Computed values

At the DFT-r2SCAN level, YMn2Si (space group R3m, rhombohedral) shows a worst-axis resistivity scaling figure of merit ρ0 × λ of 132 ×10⁻¹⁶ Ω m².
At the DFT-r2SCAN level, YMn4Se8 (space group R-3m, rhombohedral) shows a worst-axis resistivity scaling figure of merit ρ0 × λ of 55.4 ×10⁻¹⁶ Ω m² and a spin polarization of the current of 100 %.
At the DFT-r2SCAN level, Hf2NbMn8Al (space group P3m1, trigonal) shows a worst-axis resistivity scaling figure of merit ρ0 × λ of 57.9 ×10⁻¹⁶ Ω m².
According to DFT-r2SCAN, SnTa3S6 (space group P63/mcm, hexagonal) has a worst-axis resistivity scaling figure of merit ρ0 × λ of 607 ×10⁻¹⁶ Ω m².